Simulation summary

compound  symmetry  functional  theoretical energy gap [eV]
TaW$_2$N  No. 129  DFT-r2SCAN  0.00